First-principles data

Calculations on a Ga atom (bonded to 5 O; 2.55 Å from the defect) at interstitial H (charge +1; as a hydroxyl; nearest metals Zn at 2.5 Å, Ga at 2.6 Å, In at 2.6 Å, Ga at 2.8 Å and Ga at 2.8 Å) in amorphous InGaZnO_x (In/Ga/Zn molar ratio 1/4/1) with r2SCAN (remark: such values missed their lab check; a learned potential made the glass; includes a lasting rearrangement of the glass) yield a quadrupole coupling C_Q of ⁷¹Ga of 25.1 MHz and a field-gradient asymmetry η of 0.66.

Calculations on the elementary step RuCl4* → RuCl3* + Cl* on the Al termination of RuAl(100) at 16.7 nm⁻² H precoverage (simulation cell of 1.07 nm² in the surface plane) with optB88-vdW//rev-vdW-DF2 (remark: the same calculation in rev-vdW-DF2 missed its lab check on clean surfaces' barriers; the layer rearranges into a higher form than its reference, and a lower one may exist) yield an energy of the transition state less that on the clean surface, both relative to the gas of 0.11 eV.

Calculations on Cd diffusing by the vacancy mechanism in Cu (Fm-3m, No. 225) (on the Cu sublattice, in a pair with one Cu vacancy) with RPBE on r²SCAN geometries (remark: the same calculation in r2SCAN missed its lab check on differences between solutes) yield an activation energy of diffusion with equilibrium vacancies of 1.42 eV and an activation energy of diffusion at a fixed vacancy concentration of 0.45 eV.

With PBEsol, we obtain for a Si adatom on bare InP(110) (remark: the same calculation in r2SCAN+rVV10 missed its lab check on barriers; the adatom is metastable, as it's lower once it enters or rearranges the surface) a hopping diffusion barrier in the easiest direction of 0.698 eV and a hopping diffusion barrier in the second easiest direction of 0.811 eV.

With r²SCAN+rVV10, we obtain for the reaction Al-O + H2 → Al-H + H-O of one molecule with one Al-O bond in vitreous Al3O3N (for one 1.9 Å Al–O bond chosen for its low-energy transition state, attacked Al coordinated by 5 O, leaving O by 3 Al, Al–O–Al angles 122° and 145° to that bond) (remark: this method missed its lab check on reaction energies; a learned potential made the glass; the search is unsure in glasses with a metal; the molecule falls apart with no barrier) a free energy of reaction (each gas at 1 bar, 25 °C) of 1.59 eV, a free energy of reaction (each gas at 1 bar, 400 °C) of 2.12 eV and a free energy of reaction (each gas at 1 bar, 900 °C) of 2.85 eV.

With rev-vdW-DF2, we obtain for SiH3N(CH3)2* → SiH2N(CH3)2* + H* on Co-precovered Co/Si-terminated CoSi(100) (20.5 Co/nm²) (simulation cell of 1.17 nm² in the surface plane) (remark: this method missed its lab check on clean surfaces' barriers; a reactant or product has no intact minimum) an energy of the transition state relative to the gas-phase reactant of -2.07 eV and an energy of the transition state less that on the clean surface, both relative to the gas of -0.09 eV.

Calculations on the gas-phase reaction CHCCHCCO → CHCCHC + CO with ωB97M(2)//PBE0-D3(BJ) (remark: not checked against measurements; a species has a lower, rearranged form) yield a reaction enthalpy at 298 K of 393.6 kJ/mol.

Calculations on polar orthorhombic ZrO2 (space group 29) with cation-site Sc at 12.5% and compensating O vacancies on 3.12% of the O sublattice (biaxially strained (0%) (111) film, single Zr28Sc4O62 SQS, coherent polarization reversal by exchange of the polar and nonpolar spacer layers) with HSE06 on r²SCAN+rVV10 geometries (remark: not checked against measurements; the polar phase is strongly distorted) yield a switching barrier of 27.7 meV per formula unit.

With r²SCAN+rVV10, we obtain for polar Pca2₁ HfO2 with cation-site fractions of 6.25% Y and 6.25% Nb (lattice-matched to the polar phase's (001) plane under -2% biaxial strain, own minimum-energy orientation, cation disorder from a single Hf28Y2Nb2O64 SQS) an effective coordination number of O of 3.4 and a mean bond length of O of 2.126 Å.

Calculations on an O atom (of a hydroxyl; neighbours In at 2.16 Å (which has 6 O), In at 2.20 Å (5 O), Ga at 2.26 Å (6 O); H at 0.989 Å; 0.99 Å from the defect) at interstitial H (charge +1; as a hydroxyl; nearest metals Ga at 2.3 Å, In at 2.5 Å, In at 2.5 Å, Ga at 2.7 Å and Ga at 2.9 Å) in amorphous In-Ga mixed oxide with a molar In-to-Ga ratio of 1:2 with r²SCAN with a full core hole (remark: such values missed their lab check; a learned potential made the glass) yield a shift of the onset of the O K-edge absorption (relative to the same atom without the defect) of 1.46 eV and a shift of the centroid of the O K-edge absorption (relative to the same atom without the defect) of 0.71 eV.

With optB88-vdW//rev-vdW-DF2, we obtain for the H adatom on Rh(211) at an initial EtCp coverage of 2.2 nm⁻² (simulation cell of 1.78 nm² in the surface plane) (remark: the same calculation in rev-vdW-DF2 missed its lab check on clean surfaces; the search may have missed a lower arrangement of the layer; the clean surface's cell may differ in width) a change in adsorption energy from the clean surface (positive if weaker) of 0.08 eV.

Calculations on Zr at the Al position complexed with Ga at the Al position (ZrAl–GaAl) in wurtzite AlN (charge 0, spin 1/2, about Cs symmetry, nucleus: Al with 4 N at 1.87 to 1.92 Å, 3.0 Å from the atom with the most spin) with DD-PBE0 on HSE06 geometries yield a quadrupole coupling eQVzz/h of ²⁷Al of -2.68 MHz and a net spin on the atom (in its Voronoi cell) of 0.013 electrons.